Simulation summary

| compound | symmetry | system | functional | result |
|---|---|---|---|---|
| Zr2TiNbGe2 | P-4m2 | - | BEEF-vdW | density of states within about 0.2 eV of the Fermi energy 0.618 states/eV per atom |
| WIr2Ga | P4/mmm | on the lattice of TaIr2Ga | WC | density of states within about 0.2 eV of the Fermi energy 0.324 states/eV per atom; Fermi-surface average of vF 6.749 10⁵ m/s |
| trigonal Nb2SnS2Se4 | P3m1 | - | TASK | density of states within about 0.2 eV of the Fermi energy 0.467 states/eV per atom |
| Sc2SiAl | Pmma | - | AM05 | density of states within about 0.2 eV of the Fermi energy 0.792 states/eV per atom |
| tetragonal Rb2BaPtO4 | I-4m2 | - | DFT-r2SCAN | density of states within about 0.2 eV of the Fermi energy 1.366 states/eV per atom |
| monoclinic W2MoC3 | Cm | - | DFT-HSE06 | density of states within about 0.2 eV of the Fermi energy 0.122 states/eV per atom |
| tetragonal CuHf2As3 | P-4m2 | fixed CuHf2Sb3 cell | OFR2 | density of states within about 0.2 eV of the Fermi energy 0.416 states/eV per atom |
| hexagonal PtCd5 | P-62m | - | DFT-PBEsol | density of states within about 0.2 eV of the Fermi energy 0.285 states/eV per atom; intraband plasma frequency ωp (isotropic average) 7.247 eV; Drude plasma frequency for light polarized in the basal plane 7.087 eV; intraband plasma energy for polarisation parallel to the c axis 7.556 eV; product of resistivity and electron mean free path, averaged over directions 10.98 10⁻¹⁶ Ω m²; product of resistivity and electron mean free path in the ab plane 11.29 10⁻¹⁶ Ω m² |